## LiMnAu$_4$Zn$_2$ in P4/mmm
PBEsol results
remark: not the ground state
ΔE$_f$: -0.27 eV per atom